First-principles data

AM05 run on LuZrAu4 in C2/m finished: electronic density of states at the Fermi level N(E_F) = 0.244 states/eV per atom
DFT (LDA) run on W2Re in Fmmm, (001) facet, 6.6-Å-thick slab finished: electronic density of states at the Fermi level N(E_F) = 1.010 states/eV per atom
DFT-PBEsol run on Ti3Ag in Pm-3m, (111) facet, 7.0-Å-thick slab (remark: doubtful) finished: electronic density of states at the Fermi level N(E_F) = 1.523 states/eV per atom
DFT (LDA) run on TaMoSe4 in Cm finished: electronic density of states at the Fermi level N(E_F) = 0.543 states/eV per atom
DFT-PBEsol run on ordered MnGa0.5Al0.5 in Pmmm finished: electronic density of states at the Fermi level N(E_F) = 0.520 states/eV per atom, spin polarisation in the vicinity of the Fermi level = -35.79 %, largest atomic spin magnetic moment = 2.439 μ_B